Simulation summary

zinc-blende SiGe, boron-on-silicon substitution complexed with the silicon vacancy, atomically ordered alloy, global-minimum geometry for each charge state q by HSE06 (remark: the spin is unsure; it may have changed its form; not checked against measurements) -> charge transition level ε(0/-1) relative to the VBM at +2% biaxial strain in the (001) plane, most favorable defect orientation 0.261 eV
diamond-cubic Ge (Fd-3m), P on Ge's site next to P on Ge's site, in its lowest form at each charge by HSE06 (remark: the pair may not be bound; a charge isn't stable at this strain) -> charge transition level ε(+2/+1) relative to the VBM at +2% biaxial strain in the (001) plane, most favorable defect orientation -0.020 eV